Calculations on Al2NP (R3m) with PBE yield a volume of 15.3 Å^3/atom.
Calculations on Cd2SeTe (P-4m2) with PBE+D3(BJ) yield a volume of 31.8 Å^3/atom.
Calculations on Pb3CdSe2S2 (R-3m) (4/4 SL) with PET-OMat-S (machine-learned potential) yield a volume of 26.8 Å^3/atom.
Calculations on Ru4Zn2SnGe (P4/mmm) (1/1 SL) with r²SCAN yield a volume of 14.2 Å^3/atom.